DFT results

[r2SCAN+rVV10] Hf2Si2O5N2 in non-crystalline form, reaction Hf-N + H2 → Hf-H + H-N of one molecule with one Hf-N bond, at one 2.01 Å bond picked for a low transition state, with the attacked Hf bonded to 3 O and 2 N, and the leaving N to 4 Hf at angles of 96°, 103° and 151° to the bond, in the product (remark: a learned potential made the glass; other bonds change too; the attacked bond doesn't fully break): separation between the Hf under attack and the departing N = 2.16 angstrom, separation between the Hf under attack and the incoming molecule's attacking H = 1.99 angstrom, distance between the attacking H of the molecule and the transferred H = 1.90 angstrom, r(leaving N···transferred H) = 1.04 angstrom